1. Sr4CoIr3O12 (P-1): r2SCAN+U elastic stiffness C45 1.2 GPa, elastic stiffness C56 3.8 GPa